DFT results

We ran HSE06 on r²SCAN geometries on an O atom (bonded to 2 In and 1 Ga at 1.91 to 2.10 Å) in non-crystalline InGaZnO$_4$ formed by cooling at 270 kelvin per picosecond (undefected host, quenched structure no. 4) (remark: such values missed their lab check; a learned potential made the glass) and found that its C_Q(¹⁷O) is 5.13 MHz.
We ran HSE06 on r²SCAN geometries on an O atom (bonded to 2 In and 2 Zn; 3.82 Å from the defect) at interstitial H (charge -1; as a hydroxyl; nearest metals Zn at 2.5 Å, Zn at 2.5 Å, Zn at 2.6 Å, Ga at 2.7 Å and In at 2.8 Å) in In-Ga-Zn oxide (amorphous, 1:1:2 metal atomic ratio) (remark: such values missed their lab check; a learned potential made the glass; metals trap two of the electrons, and in HSE06 such forms are almost never as stable as charge +1; includes a lasting rearrangement of the glass) and found that its C_Q(¹⁷O) is -2.40 MHz.
When an O atom (bonded to 3 Zn at 1.83 to 1.95 Å) in amorphous GaZnO_x (Ga/Zn = 1/5) (undefected host, quenched structure no. 1) is calculated with HSE06 on r²SCAN geometries (remark: such values missed their lab check; a learned potential made the glass), the C_Q(¹⁷O) is 6.51 MHz.
When an O atom (bonded to 1 In and 2 Ga at 1.86 to 2.19 Å) (the higher in coupling of 2 such) in In-Ga-Zn oxide (amorphous, 2:1:1 metal atomic ratio) (undefected host, quenched structure no. 6) is calculated with r²SCAN with semicore states (remark: such values missed their lab check; a learned potential made the glass), the C_Q(¹⁷O) is 5.70 MHz.
We ran r2SCAN meta-GGA on an O atom (bonded to 3 Ga; 2.90 Å from the defect) at an O vacancy (charge +2; the missing O was bonded to 4 Ga; nearest metals Ga at 1.9 Å, Ga at 2.1 Å, Ga at 2.4 Å, Ga at 2.6 Å and Ga at 3.1 Å) in glassy Ga$_2$O$_3$ (remark: such values missed their lab check; a learned potential made the glass) and found that its C_Q(¹⁷O) is 4.88 MHz and its η (EFG) is 0.28.
When an O atom (bonded to 1 In, 1 Ga and 1 Zn; 2.88 Å from the defect) at an O vacancy (charge +2; the missing O was bonded to 1 In, 1 Ga and 2 Zn; nearest metals Zn at 2.3 Å, In at 2.7 Å, Zn at 2.7 Å, Ga at 2.9 Å and Ga at 3.3 Å) in In-Ga-Zn oxide (amorphous, 3:1:2 metal atomic ratio) is calculated with LAK on r²SCAN geometries (remark: such values missed their lab check; a learned potential made the glass), the C_Q(¹⁷O) is 3.27 MHz.